DFT results

Within B2GP-PLYP-D3(BJ)//ωB97X-D3(BJ), the dissociative (e,2e) reaction of gas-phase CuCl yielding Cu⁺ and atomic Cl (remark: not checked against measurements) is found to have a thermodynamic threshold (T = 0 K) of 11.47 eV.
Within CCSD(T)//ωB97X-D3(BJ), the gas-phase dissociative electron attachment e⁻ + SiH2Me → SiH2 + CH3⁻ (remark: not checked against measurements) is found to have a thermodynamic threshold (T = 0 K) of 2.67 eV.
the appearance of Cl⁺ from gaseous CFClBr2 under electron impact (co-products: CFBr2 + 2 e⁻) was studied in B2GP-PLYP-D3(BJ)//ωB97X-D3(BJ) (remark: this method's mean absolute error is over its lab check's limit), where its thermodynamic threshold (T = 0 K) equals 15.98 eV.
Within r²SCAN-D4//ωB97X-D3(BJ), the gas-phase DEA channel Ni(C2H4) + e⁻ → Ni⁻ + C2H4 (remark: not checked against measurements) is found to have a thermodynamic threshold (T = 0 K) of 0.57 eV.